Calculated properties

compound, symmetry, system, method, remark, result, experiment
Cd1 In2 Na1, No. 166, -, r2SCAN+rVV10, -, crystallographic density Dx 6.35 g/cm³; E_hull (compound itself excluded from the hull) 63 meV/atom; crystal binding energy relative to isolated atoms 2.04 eV atom⁻¹; total DOS at the Fermi energy 0.36 per eV per atom, -
B2 Rh2 Sr1, No. 139, -, PBEsol, -, phonon-limited resistivity along the most conductive direction at 300 K 18.25 uOhm cm; ratio of the resistivity along the least conductive direction to that along the most conductive 2.42; Ziman resistivity ρe-ph at T = 77 K 2.40 uOhm cm; phonon-limited (1/ρ)(dρ/dT) at T = 300 K 0.43 % per K; electron mean free time in the Drude model at 300 K 34.8 fs; Drude plasma frequency ωp from PBEsol 2.49 eV, -
Na2BeSbH, R3m, -, r2SCAN, -, computed direct gap Eg^dir 2.55 eV, -
dhcp FeH, P63/mmc, -, r2SCAN, -, maximum atomic magnetic moment μ_max 2.53 μ_B; saturation magnetization 2.20 T; magnitude of the spin polarisation of the Fermi-level density of states 66 %; energy gain of the FM state over the most stable alternative spin configuration 37 meV per magnetic atom, "FeH (ε' (double hcp), P63/mmc): saturation moment per atom 1.1 μB (0 K, approximate, x about 1)"
Au2 Cd1 Zr1, No. 225, -, "the learned potential PET-MAD, at its own relaxed structure and not DFT's", -, "equilibrium volume predicted by a machine-learned interatomic potential 19.19 Å3/atom; E_f (MLIP energies, MLIP-relaxed geometries) -0.496 eV atom⁻¹; MLIP energy above competing phases (MLIP-relaxed structures) -14 meV/atom", -
B20 AuBe, -, -, r2SCAN, -, magnetic moment 0.00 Bohr magnetons per atom, -
Ga7 Ni6, No. 148, -, r2SCAN, -, cell volume per atom 12.5 Å3/atom, -
chalcopyrite CdSiAs2, I-42d, -, r2SCAN, -, optical dielectric constant calculated with r2SCAN 11.32, electronic permittivity 11.6 (in the basal plane)
IrO2, P42/mnm, "wavelength: 633, thickness: 200", "PBEsol, for the best-conducting or the mean polarisation", above a zero of ε1 at 1.67 eV that is too damped to count, lowest plasmon energy for the most conductive or the average polarisation 8.36 eV, -
Br6 Cu1 Rb2 Rh1, No. 87, -, r2SCAN+rVV10, -, E_hull (compound itself excluded from the hull) 28 meV/atom, -
As1 Ga1 Si2, No. 156, -, r2SCAN, -, E_f -0.19 eV atom⁻¹, -
Mn2 Si2 Th1, No. 139, -, r2SCAN, -, √⟨v_F²⟩ 3.32 10⁵ m/s; difference in squared plasma frequency (majority spin minus minority spin) 0.0 eV², -
Hg1 Rb6 Se4, No. 186, -, r2SCAN+rVV10, -, cell volume per atom 36.7 Å3/atom, -
H1 K3, No. 164, -, PBEsol, -, "square-wire resistivity ρ (w = 8 nm, T = 300 K) 31.4 uOhm cm", -
Sb1 Sr1 Th1, No. 139, -, r2SCAN+rVV10, -, cell volume per atom 33.4 Å3/atom, -
KNa3S4, P-6m2, -, r2SCAN, -, E_f -1.02 eV atom⁻¹, -
Ca2 Ga1 Mg1 N3, No. 8, -, r2SCAN, -, "max. k_t² 1.4 %; max. longitudinal piezoelectric d coefficient 3.6 pC/N; highest longitudinal piezoelectric stress constant 0.59 C/m²; largest longitudinal piezoelectric voltage constant (g33,max) 26.1 mV m/N; piezoelectric d coefficient for hydrostatic loading 2.6 pC/N; maximum shear-mode piezoelectric charge constant among all cuts 7.8 pC/N", -
chalcopyrite silver gallium diselenide, -, -, r2SCAN+rVV10, -, computed Kane energy parameter of the lowest vertical band-to-band transition 2.75 eV; computed absorption onset relative to the band gap 0.27 eV, -
tetragonal potassium trifluorochromate(II), -, element: Cr, PBEsol+U+V, -, average Hubbard interaction ⟨U⟩ by the linear-response (LR) method 6.80 eV; average metal–ligand intersite Hubbard V from linear response 1.41 eV; PBEsol+U+V d-orbital weight at the VBM 69 %, -
As1 Ca1 Li1, No. 62, -, r2SCAN+rVV10, -, cell volume per atom 20.2 Å3/atom, -
AgZn2InTe4, I-42m, -, r2SCAN+rVV10, -, cell volume per atom 30.7 Å3/atom, -
P2 Se6 Sn1 Sr1, No. 4, -, HSE06, -, computed band-gap energy 2.66 eV, -
Ag1 Br2 Cs1, No. 63, -, r2SCAN+rVV10, -, lowest optical phonon frequency 25 cm^-1; highest zone-centre phonon wavenumber with the longitudinal-optical (LO) correction 159 cm^-1; frequency of Ag vibrating in phase with its periodic images 78 cm^-1, -
Pt3Pb2Se2, Pmmn, -, r2SCAN+rVV10, -, fraction of incident solar radiation absorbed by a flat surface 50 %; plasmonic figure of merit −ε′/ε″ at 1064 nm 0.00; reflectance (1064 nm) 49 %; visible light transmittance of a film 10 nm thick 22 %; polarization contrast in reflectance at 1064 nm 1 points; ratio of the second-largest to the largest principal plasma energy 0.94, -